DFT results

Within PBEsol, the interstitially O-doped Σ9 (221)[1-10] STGB in NiAl (structure type CsCl) (1.35 at/nm² of solute) (remark: not checked against measurements; a lower structure may exist) is found to have a segregation energy at the most favourable site relative to the corresponding bulk NiAl site, negative if bound of -1.84 eV.